Task: estimate the r²SCAN result for a nearest-neighbor La_Hf–H_i pair in ferroelectric orthorhombic HfO2 (in its lowest form at each charge) (remark: not checked against measurements).
Answer: charge-state -2 relaxation volume, Fermi level pinned to the valence band edge 16.6 Å³, relaxation volume in charge state -2 with the Fermi level at the conduction band minimum 13.0 Å³, change in formation energy per unit tensile biaxial strain in the (001) plane for charge state -2 with the Fermi level at the valence band maximum -225 meV/% and ∂E_form/∂ε for [100] uniaxial loading with free lateral relaxation, tensile strain positive, charge -2, Fermi energy at the VBM -42 meV/%

Q: What does r²SCAN give for B on C's site next to vanadium (V, which isn't a vacancy) on Si's site in 4H-SiC (P63mc) (in its lowest form at each charge) (remark: the pair may not be bound; not checked against measurements)?
A: The charge-state -2 relaxation volume, Fermi level pinned to the valence band edge is 10.6 Å³, the relaxation volume in charge state -2 with the Fermi level at the conduction band minimum is 9.9 Å³, the change in formation energy per unit tensile biaxial strain in the (001) plane for charge state -2 with the Fermi level at the valence band maximum is -299 meV/% and the ∂E_form/∂ε for [100] uniaxial loading with free lateral relaxation, tensile strain positive, charge -2, Fermi energy at the VBM is -120 meV/%.

Q: What does r²SCAN give for interstitial Ru in theta-Al2O3 (C2/m) (in the lowest form on its migration path) (remark: not checked against measurements)?
A: The charge-state +1 relaxation volume, Fermi level pinned to the valence band edge is 15.1 Å³ and the relaxation volume in charge state +1 with the Fermi level at the conduction band minimum is 22.3 Å³.

Q: What does DD-r2SCAN give for a nearest-neighbor Zr_Si–O_i pair in α-quartz SiO2 (P3221) (in its lowest form at each charge) (remark: not checked against measurements)?
A: The relaxation volume ΔV_rel of the 0 charge state is 31.9 Å³, the strain derivative of the formation energy in charge state 0 under tensile biaxial strain in the (001) plane is -110 meV/%, the minimum ∂E_form/∂ε over orientations, uniaxial tension along [100] with lateral relaxation, charge state 0 is -70 meV/% and the maximum ∂E_form/∂ε over orientations, uniaxial tension along [100] with lateral relaxation, charge state 0 is -22 meV/%.